DFT results

r2SCAN molecular dynamics run on BN, recoiling N atom, hexagonal BN structure, bonded to 3 B, 192-atom cell at 0 K, at r2SCAN+rVV10's lattice, kicked about 3° off [-1010], 3° from pointing at a bonded neighbour, on a line that passes 0.1 Å from the B atom 1.4 Å ahead, one trajectory after a recoil of 88.7 eV finished: PKA displacement at t = 2.27 fs = 0.73 Å, PKA displacement at t = 3.75 fs = 0.94 Å, PKA displacement at t = 5.07 fs = 0.98 Å, PKA displacement at t = 7.7 fs = 0.98 Å, PKA displacement at t = 11.78 fs = 0.89 Å, PKA displacement at t = 17.43 fs = 0.71 Å
r2SCAN molecular dynamics run on AlF3, recoiling Al atom, α-AlF3 structure, bonded to 6 F, 176-atom cell at 0 K, kicked about 3° off [11-20], 38° from pointing at a bonded neighbour, on a line that passes 0.2 Å from the Al atom 4.8 Å ahead, one trajectory after a recoil of 61.6 eV finished: PKA displacement at t = 3.22 fs = 0.66 Å, PKA displacement at t = 4.87 fs = 0.98 Å, PKA displacement at t = 7.2 fs = 1.40 Å, PKA displacement at t = 10.96 fs = 2.06 Å, PKA displacement at t = 16.43 fs = 2.79 Å, PKA displacement at t = 24.02 fs = 3.14 Å
r2SCAN molecular dynamics run on aluminum(III) oxide, Al recoil, corundum, CN = 6 (O), 190 atoms, 0 K, one run with E_PKA = 39.1 eV, direction [0.22 -0.47 0.25 1], 41° off a PKA-to-ligand vector, impact parameter b = 0.7 Å to Al 2.6 Å ahead finished: PKA displacement at t = 36.32 fs = 1.78 Å, PKA displacement at t = 54.84 fs = 1.81 Å, PKA displacement at t = 80.67 fs = 1.66 Å, PKA displacement at t = 120.81 fs = 1.13 Å, PKA displacement at t = 182.57 fs = 0.19 Å, PKA displacement at t = 271.43 fs = 0.37 Å
r2SCAN molecular dynamics run on diantimony tritelluride, Te recoil, tetradymite structure, site with 3 Sb neighbours, 140 atoms, T = 0 K, r2SCAN+rVV10 lattice, knock-on along [-0.48 1 -0.52 -0.01] at 46° to the closest bond direction, path passing 0.2 Å from the Te atom 4.3 Å ahead, one run, E_PKA = 14.3 eV finished: PKA displacement at t = 80.54 fs = 2.67 Å, PKA displacement at t = 119.08 fs = 3.01 Å, PKA displacement at t = 179.17 fs = 3.45 Å, PKA displacement at t = 261.67 fs = 4.07 Å, PKA displacement at t = 396.67 fs = 4.31 Å, PKA displacement at t = 591.67 fs = 3.77 Å
r2SCAN molecular dynamics run on cubic gallium(III) antimonide [F4̄3m, No. 216], Ga recoil, PKA bonded to 4 Sb, 144-atom supercell, T = 0 K, recoil about 3° off [111] and 3° from the direction to a bonded neighbor, impact parameter 0.1 Å with the Sb atom 2.6 Å ahead, single trajectory at a PKA energy of 14.3 eV (remark: the pseudopotentials are a few % off in the closest collision) finished: PKA displacement at t = 6.61 fs = 0.41 Å, PKA displacement at t = 8.47 fs = 0.52 Å, PKA displacement at t = 12.41 fs = 0.74 Å, PKA displacement at t = 17.16 fs = 0.95 Å, PKA displacement at t = 26.77 fs = 1.06 Å, PKA displacement at t = 38.44 fs = 0.87 Å